Calculated properties

SiPN3 [Cc] by DD-r2SCANH => computed band gap 6.96 eV
ThMnGe [P4/nmm] by DFT-r2SCAN => computed band gap 0.00 eV